Calculated properties

(001)-oriented Ca$_8$Y surface (space group #139), 10.9 Å thick film | r2SCAN | mean nearest-neighbour distance: 3.759 angstrom | separation of the film's two opposite outermost atomic planes: 8.287 angstrom | separation of the closest pair of atoms: 3.642 angstrom
La3Pt2Ge4 (space group C2/m), (010) surface, 4.3 Å film | r2SCAN | mean nearest-neighbour distance: 2.606 angstrom | separation of the film's two opposite outermost atomic planes: 2.719 angstrom | separation of the closest pair of atoms: 2.411 angstrom
(001)-oriented orthorhombic calcium metaplumbate surface, 8.5 Å thick film | HSE06 | mean nearest-neighbour distance: 2.154 angstrom | separation of the film's two opposite outermost atomic planes: 7.365 angstrom | separation of the closest pair of atoms: 2.026 angstrom
MgCd4S5 (space group R3m), (11-20) surface, 8.2 Å film | HSE06 | mean nearest-neighbour distance: 2.459 angstrom | separation of the film's two opposite outermost atomic planes: 6.592 angstrom | separation of the closest pair of atoms: 2.371 angstrom
Co2Pd3Ni4 (space group C2/m), (001) surface, 11.0 Å film | PBEsol | mean nearest-neighbour distance: 2.438 angstrom | separation of the film's two opposite outermost atomic planes: 9.444 angstrom | separation of the closest pair of atoms: 2.337 angstrom
(001)-oriented Ca$_2$Pd$_2$Au$_3$ surface (space group #12), 19.2 Å thick film | r2SCAN | mean nearest-neighbour distance: 2.753 angstrom | separation of the film's two opposite outermost atomic planes: 18.46 angstrom | separation of the closest pair of atoms: 2.701 angstrom
(11$\bar{2}$0)-oriented CaIn$_2$ surface (space group #194), 4.9 Å thick film | r2SCAN | mean nearest-neighbour distance: 3.032 angstrom | separation of the film's two opposite outermost atomic planes: 2.530 angstrom | separation of the closest pair of atoms: 2.915 angstrom
(100)-oriented ordered In$_{0.25}$Ga$_{0.75}$ surface (space group #139), 8.1 Å thick film | r2SCAN | mean nearest-neighbour distance: 2.863 angstrom | separation of the film's two opposite outermost atomic planes: 6.968 angstrom | separation of the closest pair of atoms: 2.748 angstrom
(100)-oriented Mg$_4$Zr$_5$ surface (space group #139), 4.7 Å thick film | r2SCAN | mean nearest-neighbour distance: 2.982 angstrom | separation of the film's two opposite outermost atomic planes: 2.966 angstrom | separation of the closest pair of atoms: 2.906 angstrom
(010)-oriented Y$_5$TeSe$_5$ surface (space group #12), 8.6 Å thick film | r2SCAN | mean nearest-neighbour distance: 2.811 angstrom | separation of the film's two opposite outermost atomic planes: 6.671 angstrom | separation of the closest pair of atoms: 2.711 angstrom
In$_2$ZrI$_6$ (space group #148), two-dimensional crystal, 1-layer slab | r2SCAN+rVV10 | mean nearest-neighbour distance: 2.974 angstrom | thickness t measured between outermost atomic centres: 3.321 angstrom | a-axis lattice constant: 8.009 angstrom
InSb$_3$STe$_5$ (space group #8), two-dimensional crystal, 3-layer slab | r2SCAN+D3(BJ) | mean nearest-neighbour distance: 2.859 angstrom | thickness t measured between outermost atomic centres: 27.43 angstrom | avg. interlayer spacing: 10.13 angstrom
(110)-oriented TiV$_2$Mo surface (space group #225), 8.6 Å thick film | r2SCAN | mean nearest-neighbour distance: 2.536 angstrom | separation of the film's two opposite outermost atomic planes: 6.665 angstrom | separation of the closest pair of atoms: 2.485 angstrom
NdRh₂B₂C (space group I4/mmm, No. 139), (100) surface plane, film thickness 3.8 Å | PBEsol | mean nearest-neighbour distance: 1.840 angstrom | separation of the film's two opposite outermost atomic planes: 1.884 angstrom | separation of the closest pair of atoms: 1.473 angstrom
Sc2NS (space group P63/mmc), (11-20) surface, 6.6 Å film | r2SCAN | mean nearest-neighbour distance: 2.228 angstrom | separation of the film's two opposite outermost atomic planes: 5.752 angstrom | separation of the closest pair of atoms: 2.109 angstrom
(100)-oriented Ti$_2$In$_5$ surface (space group #127), 9.9 Å thick film | r2SCAN | mean nearest-neighbour distance: 2.901 angstrom | separation of the film's two opposite outermost atomic planes: 9.208 angstrom | separation of the closest pair of atoms: 2.847 angstrom
FeNb$_2$O$_6$ (iron(II) niobate) (space group #12), (001) slab, 17.9 Å thick film | HSE06 | mean nearest-neighbour distance: 1.853 angstrom | separation of the film's two opposite outermost atomic planes: 17.86 angstrom | separation of the closest pair of atoms: 1.765 angstrom
(010)-oriented RbGeF$_2$Cl surface (space group #11), 18.0 Å thick film | HSE06 | mean nearest-neighbour distance: 2.142 angstrom | separation of the film's two opposite outermost atomic planes: 18.20 angstrom | separation of the closest pair of atoms: 1.807 angstrom
(100)-oriented CdHg$_2$STe$_2$ surface (space group #44), 11.2 Å thick film | r2SCAN | mean nearest-neighbour distance: 2.671 angstrom | separation of the film's two opposite outermost atomic planes: 9.726 angstrom | separation of the closest pair of atoms: 2.481 angstrom
(110)-oriented half-Heusler ZrPdGe surface (space group #216), 6.5 Å thick film | r2SCAN | mean nearest-neighbour distance: 2.598 angstrom | separation of the film's two opposite outermost atomic planes: 4.326 angstrom | separation of the closest pair of atoms: 2.569 angstrom
(100)-oriented Cr$_8$N surface (space group #136), 4.1 Å thick film | r2SCAN | mean nearest-neighbour distance: 2.092 angstrom | separation of the film's two opposite outermost atomic planes: 2.601 angstrom | separation of the closest pair of atoms: 1.885 angstrom
Mg4La2PtPd (space group Amm2), (010) surface, 4.3 Å film | r2SCAN | mean nearest-neighbour distance: 2.653 angstrom | separation of the film's two opposite outermost atomic planes: 2.669 angstrom | separation of the closest pair of atoms: 2.621 angstrom
(0001)-oriented Zn$_4$Al$_3$ surface (space group #176), 9.2 Å thick film | r2SCAN | mean nearest-neighbour distance: 2.718 angstrom | separation of the film's two opposite outermost atomic planes: 7.003 angstrom | separation of the closest pair of atoms: 2.701 angstrom
(110)-oriented PtNiAl$_2$ surface (space group #225), 4.2 Å thick film | r2SCAN | mean nearest-neighbour distance: 2.533 angstrom | separation of the film's two opposite outermost atomic planes: 2.157 angstrom | separation of the closest pair of atoms: 2.528 angstrom
(110)-oriented ZrSnS$_4$ surface (space group #74), 10.3 Å thick film | r2SCAN | mean nearest-neighbour distance: 2.454 angstrom | separation of the film's two opposite outermost atomic planes: 8.665 angstrom | separation of the closest pair of atoms: 2.391 angstrom
CoPd2 (space group I4/mmm), (001) surface, 22.2 Å film | r2SCAN | mean nearest-neighbour distance: 2.611 angstrom | separation of the film's two opposite outermost atomic planes: 20.50 angstrom | separation of the closest pair of atoms: 2.591 angstrom
Pd2Au5Ag2 (space group C2/m), (001) surface, 8.1 Å film | r2SCAN | mean nearest-neighbour distance: 2.770 angstrom | separation of the film's two opposite outermost atomic planes: 6.875 angstrom | separation of the closest pair of atoms: 2.728 angstrom
Ag2In3Sn2 (space group C2/m), (100) surface, 8.3 Å film | r2SCAN | mean nearest-neighbour distance: 2.964 angstrom | separation of the film's two opposite outermost atomic planes: 8.139 angstrom | separation of the closest pair of atoms: 2.790 angstrom
CsIBr2 (space group R-3m), (10-10) surface, 11.1 Å film | HSE06 | mean nearest-neighbour distance: 2.952 angstrom | separation of the film's two opposite outermost atomic planes: 9.798 angstrom | separation of the closest pair of atoms: 2.631 angstrom
(110)-oriented Pt$_3$Cu surface (space group #123), 5.8 Å thick film | r2SCAN | mean nearest-neighbour distance: 2.631 angstrom | separation of the film's two opposite outermost atomic planes: 3.901 angstrom | separation of the closest pair of atoms: 2.608 angstrom
PtNi$_2$, (001)-oriented slab, around 11 angstroms thick, outermost nickel swapped out for cobalt | PBEsol | mean nearest-neighbour distance: 2.502 angstrom | thickness t measured between outermost atomic centres: 9.048 angstrom | distance from a substituent to the closest unsubstituted atom of the slab: 2.456 angstrom
EuCd2Sb2 (space group P-3m1), (0001) surface, 14.9 Å film | PBEsol | mean nearest-neighbour distance: 2.891 angstrom | separation of the film's two opposite outermost atomic planes: 12.18 angstrom | separation of the closest pair of atoms: 2.748 angstrom